DFT results

We ran r2SCAN+D3(BJ) on HfPt₂S₂Se₄ (Cm, #8) and found that its atomic volume is 21.8 Å³/atom.
We ran HSEsol on BaSc₂B₂O₇ (Cmcm, #63) and found that its calculated energy gap is 6.33 eV.
When MoRu₄Al₃ (P4/mmm, #123) is calculated with LAK, the atomic volume is 14.0 Å³/atom.
We ran GGA-PBEsol on Mn₃Co₅Pd₂ (P3m1, #156) and found that its atomic volume is 11.2 Å³/atom.
We ran GGA-PBEsol on SrPbCr₂O₈ (I4̄m2, #119) and found that its C13 is 43.68 GPa, its C33 is 179.0 GPa, its C44 is 20.03 GPa, its ν_H is 0.369, its longitudinal sound speed in the polycrystalline material is 4.353 km s⁻¹ and its isotropic aggregate V_S is 1.986 km s⁻¹.
When Nb₈Os (I4/mmm, #139) is calculated with r2SCAN meta-GGA, the atomic volume is 17.4 Å³/atom.
When Na₄KI₅ (R3̄m, #166) is calculated with HSE06 hybrid DFT, the enthalpy of formation is -1.50 eV per atom.
We ran rVV10 on BiTaS₄ (P2/m, #10) and found that its lowest q = 0 optical phonon frequency ν_opt (minus sign if imaginary) is -109.4 cm^-1.